First-principles data

* methyl-terminated amorphous SiO₂ with residual OH (2.8 Si-CH₃ and 1.4 OH per nm²), a model of SiOCH, H2 adsorbed on a full inhibitor layer of (diethylamino)trimethylsilane (bound by SiMe3(NEt2) + H* → SiC3H9* + C4H11N; 0.7 per nm²), 1.45 nm² supercell: transition-state theory on HSE06-D3(BJ)//r2SCAN+rVV10 (remark: r2SCAN+rVV10 missed its lab check on layers' densities and losses; one patch of a glass that a learned potential made; the slab may have a lower form) Arrhenius E_des for intact molecular desorption at 250 °C 0.00 eV, log10 of the rate constant for non-dissociative desorption in s⁻¹ at 150 °C 12.7, log10 of the rate constant for non-dissociative desorption in s⁻¹ at 250 °C 12.7, log10 of the rate constant for non-dissociative desorption in s⁻¹ at 350 °C 12.7, log10 of the rate constant for non-dissociative desorption in s⁻¹ at 450 °C 12.7
* two-atom system of uncharged Ge and Au in free space, pair potential normalized to the Coulomb repulsion of the bare nuclei, lowest electronic state obtained: scalar-relativistic r2SCAN (remark: not checked against measurements) Coulomb screening function at an internuclear distance of 0.8 Å 0.0116, Coulomb screening function at an internuclear distance of 0.9 Å 0.00804, Coulomb screening function at an internuclear distance of 1 Å 0.00560, Coulomb screening function at an internuclear distance of 1.1 Å 0.00384, Coulomb screening function at an internuclear distance of 1.2 Å 0.00260, Coulomb screening function at an internuclear distance of 1.3 Å 0.00173
* wurtzite GaN with Sc on 41.7% of the cation sites, (0001) film at +3% biaxial strain, one quasi-random Ga28Sc20N48 cell: LDA (remark: the same calculation in r2SCAN+rVV10 missed its lab check) ε∞ (E ⊥ c) 6.46, ε∞ (E ∥ c) 6.73
* clean W(110) surface, C atom (in C6H13S; bonded to 2 H and 2 C; C-C 1.52 to 1.53 Å) of reacted HexSH (split into C6H13S (on W) and H (on W)), adsorbate coverage of 0.88 per nm²: r2SCAN+rVV10 (remark: other products may be lower) d_C-H 1.10 Å, vertical position with respect to the top non-H surface atom prior to adsorption 4.0 Å
* reaction Rh(Me-amd)* + H* → Rh* + HMe-amd* on Rh(111), HMe-amd: N,N'-dimethylacetamidine, Me-amd: N,N'-dimethylacetamidinate: rev-vdW-DF2 (remark: this method missed its lab check; the saddle is only one stage's, and another may be higher; DFT didn't follow the whole path) activation energy relative to the separately adsorbed reactants 0.66 eV
* a free-standing (011) film of 8 cation layers cut from polar orthorhombic (Pca21) ZrO2, polar axis c, with 2 × (O replaced by 2 F) on each face per 38 Å² cell: r2SCAN+rVV10 (remark: not checked against measurements; it may have no barrier to the lower form; only metastable) average cation Bader charge in cation layer 1 (counted from the positive polar surface) 2.71 e, average cation Bader charge in cation layer 2 (counted from the positive polar surface) 2.70 e, average cation Bader charge in cation layer 3 (counted from the positive polar surface) 2.68 e, average cation Bader charge in cation layer 4 (counted from the positive polar surface) 2.68 e, average cation Bader charge in cation layer 5 (counted from the positive polar surface) 2.68 e, average cation Bader charge in cation layer 6 (counted from the positive polar surface) 2.68 e
* bare Si(001)-2×1 surface, reaction SiH4(g) → SiH3* + H* (dissociative adsorption) at neighbouring atoms of two dimers in one row (bare Ge and bare Ge), 2.36 nm² surface cell: RPBE//r2SCAN+rVV10 (remark: not checked against measurements; a state with two lone dangling bonds may have a lower, spin-polarized form) ΔE_rxn from the separated reactants to the product -0.67 eV
* pristine (100) face of TiN, ordered monolayer of the carboxylic acid C3H6O2 (R-COOH → RCOO* + ½ H2, R = ethyl), 3.2 molecules/nm², 2 per cell: optB88-vdW on rev-vdW-DF2 geometries (remark: not checked against measurements; noisy by about 0.05 eV) substrate work function before coating 3.19 eV
* the aqueous cleavage of the Si-Si bond of Si(SiH3)2(OH)-SiH3 (a cluster model of silicon) by water, 4 further explicit waters, in pure water, associative path: ωB97M-V/C-PCM//B3LYP-D4 (remark: this method missed its lab check) G_rel of the reactant complex (RC) at 25 °C, with the infinitely separated reactants set to zero 22.8 kJ mol⁻¹, Gibbs energy change at 25 °C on going from the separated reactants to transition state 1 (Si-O formation accompanied by 2 H transfers) 106.4 kJ mol⁻¹, free-energy difference at 25 °C (first intermediate, an adduct, minus separated reactants) 102.6 kJ mol⁻¹, relative Gibbs energy of the adduct INT2 (25 °C, separated reactants as zero) 103.3 kJ mol⁻¹, Gibbs energy of the third transition state relative to the separated reactants (Si-Si breaks and H transfer, 25 °C) 113.5 kJ/mol, Gibbs energy at 25 °C of the third reaction intermediate (bond broken, new group bonded to the center) minus that of the separated reactants 105.2 kJ mol⁻¹
* gas-phase fragmentation of the SiHFBr⁻ anion to H⁻ and neutral SiFBr: ωB97M-V//ωB97X-D3(BJ) (remark: not checked against measurements) dissociation energy at 0 K 3.27 eV
* monoclinic P21/c HfO₂ with 6.25% cation-site Sc doping and 1.56% of O sites vacant for charge compensation, lattice-matched to the polar phase's (001) plane under -1% biaxial strain, own minimum-energy orientation, cation disorder from a single Hf₃₀Sc₂O₆₃ SQS: r2SCAN+rVV10 (remark: not checked against measurements) mean strain-clamped static permittivity, electronic plus ionic 16.6, static εzz at fixed strain, z along the film normal, the long axis along z and the twofold axis normal to z 14.5, mean optical dielectric constant 4.57, smallest principal static relative permittivity, strain-clamped 14.1, intermediate principal static dielectric constant at constant strain 17.6, highest principal component of the static clamped-strain permittivity 18.2
* low-density non-crystalline InGaZnO₄ (mass density 5.24 g/cm³), O atom (bonded to 1 In and 2 Ga; 3.10 Å from the defect) at interstitial H (charge -1; as H on metal; nearest metals Ga at 1.6 Å, Zn at 1.8 Å, Ga at 3.0 Å, Zn at 3.2 Å and Ga at 3.3 Å): HSE06 on r2SCAN geometries (remark: such values missed their lab check; a learned potential made the glass; usually not the lowest form at this charge) ¹⁷O QCC (C_Q) 4.96 MHz
* SiI adsorbed on the Si-terminated NiSi₂(111) surface: optB88-vdW//rev-vdW-DF2 (remark: the same calculation in rev-vdW-DF2 missed its lab check) formation energy relative to SiH₄(g), HI(g) and H₂(g) -1.08 eV
* Si(100)-(2×1):Cl surface (one Cl per dimer atom) after substitution of F for Cl at 5.1 sites/nm², recoil ejection of SiF from the surface, SiF with 3 Si-Si bonds to the surface given a translational kick straight out along the normal, its Si starting 1.93 Å under the highest atom, in a 1.18 nm² cell at 0 K: r2SCAN molecular dynamics (remark: this method missed its lab check on differences between elements' cohesive energies; the threshold for a recoil of one of its atoms alone could be quite different) Eth for recoil ejection 8.12 eV, threshold recoil energy divided by the unrelaxed removal energy 1.29
* gas-phase reaction In(iBu)3 → In(iBu)2 + iBu: a collision-limit estimate on ωB97M(2)//PBE0-D3(BJ) (remark: not checked against measurements) upper limit of log10 k∞ (k∞ in s⁻¹) at 200 °C -7.7, upper limit of log10 k∞ (k∞ in s⁻¹) at 300 °C -2.7, upper limit of log10 k∞ (k∞ in s⁻¹) at 400 °C 0.9
* amorphous In-Ga-Zn-O (In:Ga:Zn = 4:2:3), In atom (bonded to 5 O; 2.62 Å from the defect) at an O vacancy holding two H (charge +2; as one H on metal and a hydroxyl; the missing O was bonded to 3 In; nearest metals In at 2.1 Å, In at 2.5 Å, Zn at 2.8 Å, In at 2.9 Å and Zn at 3.4 Å): r²SCAN (remark: not checked against measurements; a learned potential made the glass; without the cell's charged background, about 0.2 eV higher per unit of positive charge; with the core hole its sign may differ) initial-state In 1s core-level binding energy shift relative to the In average in the defect-free film 0.24 eV, defect-induced initial-state shift in the In 1s binding energy of the same atom 0.06 eV
* gaseous LuMe3⁺, doublet, cation of: trimethyllutetium: ωB97X-D3(BJ) shortest Lu–C bond length (central atom to ligand) 2.214 Å, maximum Lu–C distance (central atom to ligand) 2.575 Å, narrowest C–Lu–C angle 101 degrees, largest C–Lu–C bond angle 103 degrees
* monoclinic Ga₂O₃, tellurium-on-oxygen substitution (Te_O), O site type: 3 × Ga at mean 1.91 Å, spin polarization 1 μB at q = +3 and 0 μB at q = +2: r²SCAN (remark: one charge is never the lowest (negative U); the host also self-traps holes; such barriers missed their lab check, and real ones can be far lower) classical barrier to hole trapping by the defect in charge state +2, from configuration-coordinate curves 0.01 eV, Marcus hole-capture barrier, q = +2 0.01 eV
* a-SiCN:H with 39 at.% H (modeled as Si₃₆N₂₂C₂₈H₅₄), reaction Si-CH3 + CH3OH → Si-OCH3 + CH4 of one molecule with one Si-CH3 bond, 3-bond average, typical sites: r2SCAN+rVV10 (remark: this method missed its lab check on reaction energies; the glass is a bond-switching model) ΔE_rxn (vs. free molecule + empty glass, by-product removed to the gas phase, negative = favourable) -1.35 eV
* gas-phase dissociative electron attachment e⁻ + MoCp(CO)3 → MoCp(CO)2⁻ + CO: B2GP-PLYP-D3(BJ)//ωB97X-D3(BJ) (remark: not checked against measurements) reaction threshold energy from thermochemistry at 0 K 0.34 eV
* MoO(CH₂CHCH₂) on O-precovered Mo(110) (10.7 O/nm²), surface cell area 1.12 nm²: rev-vdW-DF2 (remark: the layer rearranges into a higher form than its reference, and a lower one may exist; the layer has a lower arrangement that the search missed) shortest Mo_ads–Mo_surf distance 2.46 Å, nearest surface Mo distance from adsorbate O 2.10 Å, r_max(Mo–C), adsorbate-internal bonds 2.33 Å, d_max(C-C) within the adsorbate 1.42 Å, intramolecular Mo–O bond length of the adsorbed species 1.94 Å
* bare, unpassivated (1̄11) surface of the monoclinic polymorph of HfO₂, F atom (bonded to Hf of the surface) of reacted MoF6 (split into F5Mo (on Hf and O) and F (on Hf)), adsorbate coverage of 0.76 per nm²: r2SCAN+rVV10 (remark: other products may be lower) F–Hf(surf) bond length 2.03 Å, vertical position with respect to the top non-H surface atom prior to adsorption 0.3 Å
* Cl on O's site in amorphous In-Ga-Zn oxide (In:Ga:Zn = 2:2:1), charge -1, as a chloride ion, with two electrons trapped near it, with Cl bonded to Zn at 2.35 Å, In at 2.59 Å, In at 2.75 Å: r²SCAN (remark: a learned potential made the glass; in a larger cell the conduction band may take its electrons) highest harmonic vibrational frequency of the defect atoms (host fixed) 243 cm⁻¹, Bader charge on that Cl atom -0.69 e
* bare TiSi₂ (C54) (001), reaction Hf(NMe2)4 → Hf(NMe2)3* + NMe2* (Hf(NMe2)4 = tetrakis(dimethylamido)hafnium) at a full inhibitor layer of aniline (bound by aniline → C6H6N* + H*; 4.5 per nm²), 1.57 nm² supercell: optB88-vdW//r2SCAN+rVV10 (remark: not checked against measurements; from a constrained structure, not a true saddle; other bonds change too; the slab has a lower form) ETS − E(separated reactants) 3.92 eV, activation barrier from the adsorbed state 4.75 eV, TS energy on the inhibited surface relative to that on the uninhibited surface, each at its best site 6.62 eV